Simulation summary

According to PBE, a Si_In center (next to 3 P and 1 Sb) in rhombohedral ordered InP₀.₂₅As₀.₂₅Sb₀.₅ in R3m, #160 (-0.5% equibiaxial strain parallel to (0001), Si doping level 6.25%) has a D(E) averaged from about 0.4 eV below to about 0.4 eV above E_F of 0.126 states/eV per atom. At the PBE+D3(BJ) level, a Nb_Ir center in trigonal IrTe₂ (iridium telluride) in P3̄m1, #164 (x_Nb = 11.1%) shows a D(E) averaged from about 0.4 eV below to about 0.4 eV above E_F of 0.460 states/eV per atom.